Computed values

The neutral V(Ir) defect (4-fold site) in Sr2Ir3AgGa4 in P-4m2, tetragonal (relative to the pure elements, supercell of 30 atoms) was studied in DFT-PBEsol, where its formation energy equals 1.06 eV.
Within DFT (r2SCAN), the Pt(Ir) defect (6-fold site) in Ir3Ni5Si8 in Cm, monoclinic (1/6 substitution) is found to have a density of states N(E) averaged over approximately E_F ± 0.4 eV of 0.228 states/eV per atom.